When an isolated pair of neutral Y and Sb atoms (lowest electronic state found, head-on collision, by centre-of-mass energy) is calculated with scalar-relativistic LDA (remark: not checked against measurements), the distance of closest approach (at 1 eV) is 2.031 Å, the distance of closest approach (at 3 eV) is 1.951 Å, the distance of closest approach (at 10 eV) is 1.772 Å, the distance of closest approach (at 30 eV) is 1.526 Å, the distance of closest approach (at 100 eV) is 1.220 Å and the distance of closest approach (at 300 eV) is 0.946 Å.

When an isolated system of one neutral zinc atom and one neutral lutetium atom (lowest electronic state found, head-on collision, by centre-of-mass energy) is calculated with scalar-relativistic ωB97M-V (remark: not checked against measurements), the distance of closest approach (at 1 eV) is 2.272 Å, the distance of closest approach (at 3 eV) is 2.029 Å, the distance of closest approach (at 10 eV) is 1.679 Å, the distance of closest approach (at 30 eV) is 1.381 Å, the distance of closest approach (at 100 eV) is 1.097 Å and the distance of closest approach (at 300 eV) is 0.864 Å.